HSE06 run on monoclinic Ba6Se5S (C2/m) finished: theoretical E_gap = 2.84 eV
HSE06 run on rhombohedral thallium(I) hexafluoroantimonate (R-3m) finished: theoretical E_gap = 5.64 eV
r²SCAN run on tetragonal LaTaNbRu2 (I-4m2) finished: theoretical E_gap = 0.00 eV
r²SCAN run on orthorhombic TiTa2Nb2B6 (Cmmm) finished: theoretical E_gap = 0.00 eV
r²SCAN run on orthorhombic Sr6Au2P (Pnnm) finished: theoretical E_gap = 0.00 eV
HSE06 run on tetragonal SrFeNiP2 (I-4m2) finished: theoretical E_gap = 0.00 eV
r²SCAN run on tetragonal Ti2Mo2Ni (I4/mmm) finished: theoretical E_gap = 0.00 eV
HSE06 run on Cs2RbAlCl6 (Fm-3m) finished: theoretical E_gap = 6.22 eV